DFT results

* H-terminated Si(110) (one H per surface Si atom), etch step (*Si)SiCl3 → *SiCl + SiCl2(g) (SiCl2 leaving; once the site has reacted with 2 HCl), in-plane cell area of 1.25 nm²: r2SCAN+rVV10 (remark: other bonds change too) Si-Cl distance at the transition state (a bond that the reaction forms) 2.64 Å, silicon–chlorine separation in the transition state for the bond that breaks 2.17 Å, scissile Si–Si bond length in the transition-state geometry 2.56 Å
* clean (110) surface of Ta, reaction Cl* + SiMe3* → SiMe3Cl (ligand's removal by a reducing agent's fragment; following SiMe3Cl → SiMe3* + Cl*; the grafted Si is bonded to three Ta of the surface), surface supercell of 1.23 nm²: r2SCAN+rVV10 TS distance between the Si and Cl atoms that become bonded 2.50 Å, TS bond length r(Si–Ta), shortest of 3 bonds broken in the reaction 3.60 Å, length of the longest of 3 scissile Si–Ta bonds in the TS geometry 4.57 Å, TS bond length r(Cl–Ta), shortest of 3 bonds broken in the reaction 2.61 Å, length of the longest of 3 scissile Cl–Ta bonds in the TS geometry 3.53 Å, R(C-Ta) in the transition-state geometry, shorter of the two bonds broken 3.93 Å
* Si₀.₅Ge₀.₅(100)-(2×1) with its dimer atoms each bearing one Cl, etch step (*Ge)SiCl3 + Cl(g) → *Ge• + SiCl4(g) (Cl• breaking the last Si-Ge back bond, from the Si side; once the site has reacted with 2 Cl2), at a site where one Si atom starts bonded to Cl at 2.07, Cl at 2.07, Cl at 2.09, Cl at 2.68, Ge at 2.55 Å, 1.22 nm² cell: r2SCAN+rVV10 (remark: includes the strain of a crowded layer; one random arrangement of the alloy) silicon-chlorine distance in the transition-state geometry, for the bond that forms 2.94 Å, interatomic Si-Ge distance in the activated complex (bond cleaved by the reaction) 2.70 Å, ν_imag of the transition state (lower bound) 254 cm⁻¹